We ran harmonic transition-state theory on RPBE//rev-vdW-DF2 on the reaction BH3* → BH2* + H* on Mo(111) and found that its log10 k_fwd (s⁻¹) at 200 °C is 10.8, its log10 k_fwd (s⁻¹) at 300 °C is 11.2, its log10 k_fwd (s⁻¹) at 400 °C is 11.5, its log10 kb (s⁻¹ per site, unit coverages) at 300 °C is 8.0 and its log10 of the reaction probability per incident gas molecule at 300 °C is 0.0.
We ran harmonic transition-state theory on r²SCAN+rVV10//rev-vdW-DF2 on the reaction Ru(cymene)* + O* → Ru(cyclo[C(CH(CH2)(CH3))CHCHC(CH3)CHCH])* + OH* on Ru(10-15) (cymene: p-cymene) (remark: the same calculation in rev-vdW-DF2 missed its lab check on barriers) and found that its log10 of the forward rate coefficient in s⁻¹ per surface site at 200 °C, for unit coverages of the reactants is -3.2, its log10 of the forward rate coefficient in s⁻¹ per surface site at 300 °C, for unit coverages of the reactants is -0.4, its log10 of the forward rate coefficient in s⁻¹ per surface site at 400 °C, for unit coverages of the reactants is 1.5 and its log10 kb (s⁻¹ per site, unit coverages) at 300 °C is -0.5.